{"compound": "Sr2Ir4AlGe3", "space_group": "P-4m2", "system": "neutral Ge vacancy (4-fold site), 30-atom cell", "method": "TM", "D(E) averaged from about 0.4 eV below to about 0.4 eV above EF [states/eV per atom]": 0.397}
{"compound": "V2W", "space_group": "Fd-3m", "method": "hybrid DFT (HSE06)", "D(E) averaged from about 0.4 eV below to about 0.4 eV above EF [states/eV per atom]": 0.405, "Hill-averaged shear modulus GH [GPa]": 106.7, "modulus of elasticity (Hill average) [GPa]": 282.1, "C11 [GPa]": 415.3, "C12 [GPa]": 190.1, "C44 [GPa]": 102.8}
{"compound": "Ba1 Ge2 Mg2", "system": "(100)-oriented film, about 9 Å thick, with Cd for the outermost Mg", "method": "hybrid DFT (HSE06)", "calculated bandgap [eV]": 0.00}
{"compound": "Cl6 Rb2 Ta1", "space_group": "Fm-3m, #225", "method": "PET-MAD-S 1.6 (machine-learned potential)", "cell volume per atom [Å^3/atom]": 28.3}
{"compound": "Bi1 Sc4 Te3", "space_group": "Cmmm, #65", "method": "DFT (PBEsol)", "cell volume per atom [Å^3/atom]": 24.9}
{"compound": "Rh3PtGa2", "space_group": "P2/m", "system": "neutral O interstitial, 24-atom cell", "method": "SG4", "D(E) averaged from about 0.4 eV below to about 0.4 eV above EF [states/eV per atom]": 0.682}
{"compound": "Se3 Ta1", "space_group": "P21/m, #11", "system": "2D form, 1 layer", "method": "r2SCAN+D3(BJ)", "mean NN distance [Å]": 2.631, "out-of-plane distance between the outermost atoms [Å]": 6.935, "lattice parameter a [Å]": 3.508, "unit-cell parameter b [Å]": 12.16}
{"compound": "(100)-oriented F1 Se1 Zn1 surface", "space_group": "C2, #5", "system": "6.8 Å film", "method": "DFT (PBEsol)", "EA [eV]": 5.60}
{"compound": "HgGeSe", "space_group": "Pmn21", "system": "(110) surface, 16.6 Å film", "method": "DFT (r2SCAN)", "remark": "doubtful: it includes the strain energy of another functional's geometry", "γ_surf [J m-2]": 0.20}
{"compound": "Al4 Fe5 W1", "space_group": "P4/mmm, #123", "method": "PET-OMat-S (machine-learned potential)", "lowest zone-center optical phonon frequency (negative if imaginary) [cm⁻¹]": 82.30}
{"compound": "Li5HF4", "space_group": "R-3m", "system": "Zn substituting for Li (site 2 of 3), 1 in 20", "method": "RS-DDH", "remark": "doubtful", "calculated largest energy gap near the Fermi level [eV]": 3.338}
{"compound": "(11-20)-oriented As1 La1 Pd1 surface", "space_group": "P63/mmc, #194", "system": "4.4 Å film", "method": "hybrid DFT (HSE06)", "calculated bandgap [eV]": 1.23}
{"compound": "Ir1 Mg1 P1", "space_group": "P21/c, #14", "system": "rhodium substituting for iridium (RhIr), 1 in 8", "method": "mBEEF", "substitution energy E_sub [eV]": -0.52}
{"compound": "O3 Sr1", "space_group": "Aea2, #41", "method": "MS1", "hole effective mass (harmonic mean over directions) [m0]": 2.337}
{"compound": "Se5 Sr4 Y1", "space_group": "I4/m, #87", "system": "neutral strontium self-interstitial (Sr(i)), 30-atom cell", "method": "mBEEF", "D(E) averaged from about 0.4 eV below to about 0.4 eV above EF [states/eV per atom]": 0.325}
{"compound": "(11-20)-oriented As1 C2 Hf4 S1 surface", "space_group": "P-6m2, #187", "system": "8.4 Å film", "method": "r2SCAN+SOC", "D(E) averaged from about 0.2 eV below to about 0.2 eV above EF [states/eV per atom]": 0.428}